{"compound": "V2MoO8", "space_group": "Pmmn", "method": "r2SCAN+rVV10", "theoretical Eg [eV]": 1.3}
{"compound": "orthorhombic LuYAl2O6", "space_group": "Pmn21, orthorhombic", "method": "DFT (LDA)", "net spin moment [μ_B/atom]": 0.0}